Calculated properties

DFT-PBEsol run on MgNbPt2 intermetallic (P4/mmm) finished: DOS near EF (about ±0.2 eV) = 0.387 states/eV per atom, ⟨vF⟩ = 6.054 10⁵ m/s, GH = 96.70 GPa, Young's modulus E in the Hill approximation = 245.3 GPa, second-order elastic constant C11 = 340.8 GPa, second-order elastic constant C12 = 73.10 GPa